Q: What does HSE06 on r2SCAN geometries give for a Zn atom (bonded to 4 O; 2.49 Å from the defect) at interstitial H (charge -1; as a hydroxyl; nearest metals Zn at 2.5 Å, In at 2.7 Å, In at 2.7 Å, Ga at 2.9 Å and Ga at 3.6 Å) in reduced-density amorphous InGaZnO$_{4}$ (ρ = 4.75 g cm⁻³) (remark: such values missed their lab check; a learned potential made the glass; it may ionize in a larger cell; metals trap two of the electrons, and in HSE06 such forms are almost never as stable as charge +1)?
A: The quadrupole coupling C_Q of ⁶⁷Zn is 28.3 MHz.

Q: What does HSE06 on r2SCAN geometries give for a Zn atom (bonded to 4 O; 3.94 Å from the defect) at an O vacancy (charge 0; the missing O was bonded to 2 Ga and 1 Zn; nearest metals Ga at 1.3 Å, Ga at 1.3 Å, Zn at 3.0 Å, Zn at 3.0 Å and Zn at 3.5 Å) in In-Ga-Zn oxide (amorphous, 1:3:6 metal atomic ratio) (remark: such values missed their lab check; a learned potential made the glass; includes a lasting rearrangement of the glass)?
A: The quadrupole coupling C_Q of ⁶⁷Zn is 28.3 MHz.